Computed values

Crystal & Symmetry & Case & expt. & Theory & Remark & Static dielectric constant \\
\hline
orthorhombic ZnSiN₂ & Pna2₁ & sheared by +3.6% between the [001] and [100] axes & - & r²SCAN & - & 9.4 \\
Mg₂SiTe₃Se & Cm & - & - & GGA-PBEsol & - & 9.0 \\
YAgSe₂ & P-42₁m & - & - & r²SCAN+D3(BJ)-ATM & - & 16.7 \\
Ca₂AlBiO₆ & R3 & - & - & GGA-PBEsol & - & 12.1 \\
InNbO4 & Pnc2 & -2.4% biaxial strain in the (001) plane & - & r²SCAN+D3(BJ) & - & 17.9 \\
CdSiAsP & I2₁2₁2₁ & lattice parameters set to ZnSiAsP values & - & r²SCAN & - & 11.9 \\
Al₅N₃O₃ & Pmm2 & - & - & r²SCAN & - & 6.7 \\
Cs3RbLi2P2 & Pm & - & - & r²SCAN & - & 13.8 \\
wurtzite ZnTe & P63mc & +2.4% biaxial strain in the (10-10) plane, other dimensions held & unstrained ZnTe (zincblende, F-43m): static permittivity 10.1 (single crystal, clamped) & GGA-PBEsol & doubtful & 11.8 \\
foordite (SnNb₂O₆) & - & biaxially strained by -3% in the (001) plane & - & GGA-PBEsol & - & 64.4 \\
α-B & R-3m & +2.4% biaxial strain in the (0001) plane & unstrained B (phase not stated): static permittivity 13 (at 0.5 MHz) & r²SCAN+D4 & - & 9.2 \\
ZnMg₃S₃Se & R3m & - & - & GGA-PBEsol & - & 7.6 \\